First-principles data

* Ni2CoV2O8 (space group Cmce, no. 64): r2SCAN+U Pugh ratio (K/G) 2.05, compressional wave velocity 6.90 km/s, transverse acoustic velocity 3.75 km/s, average sound velocity 4.19 km/s, Debye temperature θD 564 K, κ_min 1.6 W/mK